NbScC [Pmmn] | DFT (r2SCAN) (remark: metallic, and in good metals electrons carry most of the heat) | Pugh's ductility index (B/G) 1.52 | speed of sound (longitudinal) 6.67 km/s | transverse acoustic velocity 3.95 km/s | average sound velocity 4.38 km/s | characteristic Debye temperature Θ 520 K | minimum lattice thermal conductivity 1.3 W/m·K
SnIn2 [I4/mmm] | DFT (r2SCAN) | volume 26.8 Å3/atom
Al6Ga2La [P4/mmm] | DFT (r2SCAN) | Drude plasma frequency 5.96 eV | root-mean-square Fermi velocity 7.59 ×10⁵ m/s | resistivity–mean free path product (ρλ) 11.4 ×10⁻¹⁶ Ω m² | lowest free-carrier plasma energy 4.67 eV | largest principal value of ωp 6.52 eV | resistivity × MFP along the best axis 10.1 ×10⁻¹⁶ Ω m²
Ba3SeS2 [P-3m1] | r2SCAN+rVV10 | Vzz at the Se nucleus 0.95 ×10²¹ V/m² | electric field gradient asymmetry η at the selenium nucleus 0.00 | Vzz at the S nucleus -0.187 ×10²¹ V/m² | electric field gradient asymmetry η at the sulfur nucleus 0.00 | S quadrupolar coupling constant CQ (absolute value) 0.314 MHz | maximum sulfur nuclear quadrupole resonance (NQR) frequency 0.157 MHz
Nb2RuPd6 [C2/m] | DFT (r2SCAN) | avg. Im ε_inter for λ from 800 to 2500 nm 53
Pd9NiTi2 [P4/mmm] | DFT (r2SCAN) | Drude plasma frequency 2.78 eV | root-mean-square Fermi velocity 2.82 ×10⁵ m/s | resistivity–mean free path product (ρλ) 20.6 ×10⁻¹⁶ Ω m² | lowest free-carrier plasma energy 2.35 eV | largest principal value of ωp 2.98 eV | resistivity × MFP along the best axis 18.2 ×10⁻¹⁶ Ω m²
Nb4P3 [Cmcm] | DFT (r2SCAN) | N_4d(EF) of Nb in states/(eV·Nb atom) 0.65 | N_3p(EF) of P in states/(eV·P atom) 0.088
Ga2AgPtCa [P4/nmm] | DFT (r2SCAN) | first-neighbor distance r(Pt–Ga) 2.45 angstrom | first-neighbor distance r(Ag–Ga) 2.65 angstrom | first-neighbor distance r(Ca–Pt) 3.24 angstrom